{"compound": "Li2WO4", "space_group": "I-42d", "method": "HSE06 hybrid DFT", "computed bandgap [eV]": 6.53, "measured": "Li2WO4 (R-3): optical gap 3.5 eV (indirect allowed Tauc fit, UV-Vis Kubelka-Munk Tauc plot)"}